Simulation summary

1. a free-standing (010) film of 6 cation layers cut from polar orthorhombic (Pca21) ZrO2, polar axis c, 2×1 cell, bare, doped with 2 Gd for Zr and 1 O vacancy per 54 Å² cell, dopants in the second cation layer: one-shot HSE06 on r2SCAN+rVV10 orbitals and geometries (remark: not checked against measurements; the doped film is only metastable; the k-mesh can miss a band edge; 4f levels left out) ionisation energy I for the face near the dopant sites 8.74 eV, ionization energy (IE) on the side opposite the dopants 8.45 eV, E_vac − E_CBM at the surface near the dopants 3.83 eV, E_vac − E_CBM at the far surface 3.53 eV, calculated bandgap (counting any surface states) 4.92 eV